| Compound | Space group | Case | Theory | Remark | Result |
|---|---|---|---|---|---|
| Cu2TlAlSe3S | P1 | - | DFT (PBEsol) | - | E_f -0.4 eV atom⁻¹ |
| Ir₅Co | P4/mmm, tetragonal | - | DFT (PBEsol) | - | density ρ 20.98 g cm⁻³; mean distance to the closest neighbouring atom 2.633 Å; lattice parameter a 2.690 Å; c-axis length 11.15 Å; Ir-site bond length averaged over the 12 nearest neighbours 2.682 Å |
| ZnCdSe₂ | P-4m2, tetragonal | - | Stillinger-Weber (force field) | - | enthalpy of mixing ΔH_mix from the F-43m end members ZnSe and CdSe 14.24 meV/atom |
| Ba₂CaSeO₆ | Fm-3m, cubic | - | HSE06 hybrid DFT | - | volume 14 Å^3/atom |
| HgAl₄As₄Se | R3m, rhombohedral | - | PET-OMat-S (machine-learned potential) | - | min. optical phonon freq. at Γ (imag. as negative) 27.97 1/cm |
| TiCoCuGa | F-43m, cubic | at p = 4 GPa | DFT (PBEsol) | - | volume 12 Å^3/atom |
| Y₂HfAs₃ | P-3m1, trigonal | - | AM05 | - | E_f -1.4 eV atom⁻¹ |
| CaCd₃F₄Cl₄ | Pm, monoclinic | - | HSE06+D3(BJ) | - | E_f -2.2 eV atom⁻¹ |
| WTaNbRu₃ | P4mm, tetragonal | - | DFT (PBEsol) | - | min. optical phonon freq. at Γ (imag. as negative) 62.07 1/cm |
| Ag₂ScF₅ | Immm, orthorhombic | - | DFT-LDA | - | volume 13 Å^3/atom |
| NiCu2Al4 | I4/mmm | - | r2SCAN meta-GGA | - | volume 14 Å^3/atom |
| K2NiF4-type dicalcium silicate | - | - | HSE06 hybrid DFT | - | computed band gap 6.1 eV |
| YZr4O9 | P1 | at 2.5 GPa | HSE06 hybrid DFT | - | density of electronic states g(E) within roughly 0.4 eV on either side of the Fermi level 0.180 states/eV per atom |
| MgHf₂Ti | P4/mmm, tetragonal | - | PET-MAD-S 1.6 (machine-learned potential) | without LO-TO splitting | highest optical phonon frequency at Γ 224 1/cm |
| Ba4SeTe3 | Cmmm | on the lattice of Pb4SeTe3 | GW (G₀W₀@r2SCAN) | - | computed band gap 1.8 eV |
| CsK₃Au₂Sb₂ | Pm, monoclinic | - | TASK | doubtful | directional harmonic mean hole mass ⟨1/m_h*⟩⁻¹ 3.223 m0 |
| ScAgIn2 | Fm-3m | - | RPA@r2SCAN | - | E_f -0.2 eV atom⁻¹ |
| In₃Ga₂As₅ | R3m, rhombohedral | - | r2SCAN meta-GGA | - | density ρ 5.441 g cm⁻³; mean distance to the closest neighbouring atom 2.529 Å; lattice parameter a 4.196 Å; c-axis length 51.55 Å; As-site bond length averaged over the 4 nearest neighbours 2.574 Å |
| Cu2InBSe4 | I-4 | - | PET-OMAD-S (machine-learned potential) | - | C44 39.37 GPa; polycrystalline Poisson's ratio ν (Hill average) 0.322; polycrystalline longitudinal elastic wave velocity v_l 4.409 km/s; aggregate shear-wave velocity V_S 2.260 km/s; Debye temperature from elastic constants 276.9 K |
| KSnFI₂ | P2₁/m, monoclinic | (001)-plane biaxial strain: +3% | DFT-LDA | - | volume 30 Å^3/atom |
| MoCo3 | I4/mmm | on the lattice of MoPt3 | SevenNet-0 (machine-learned potential) | - | min. optical phonon freq. at Γ (imag. as negative) -123.0 1/cm |
| Al₂Ga₂P₂AsSb | Pmm2, orthorhombic | - | r2SCAN meta-GGA | - | Γ-point frequency of the computational cell's topmost phonon branch 412.5 1/cm; enthalpy of mixing ΔH_mix from the Pmm2 end members Ga₄P₂AsSb and Al₄P₂AsSb 3.815 meV/atom |
| Na₂BiOF₅ | I4mm, tetragonal | - | PBE0 | without LO-TO splitting | highest optical phonon frequency at Γ 696 1/cm |
| YSc₂In₃TeS₅ | Cm, monoclinic | - | r2SCAN meta-GGA | - | average distance d_avg from Te to the 6 nearest atoms 3.228 Å; average distance d_avg from S to the 6 nearest atoms 2.937 Å |